Crystal, Case, Functional, Remark, Formation energy with the electron reservoir at the electrode Fermi level and O2 molecules as the atomic reservoir [eV], "Energy of O uptake by the electrode from this site onto an interior N site, the N relocating towards or into the interface (negative when downhill) [eV]", "ΔE(O at this site + existing V_N in electrode → O on the N site), negative if downhill [eV]", E(O moved to nearer interface) − E(O at this site) [eV]
V_O defect in the TiN(001)–m-HfO2(010)–TiN(001) sandwich, "4.4 Å from the electrode's outer plane at interface 1, in the monoclinic HfO2, at a site bonded to 4 Hf, 9.4×10¹³ per cm²", r2SCAN, one site in one model; not checked against measurements, 6.23, 6.32, 1.67, 0.11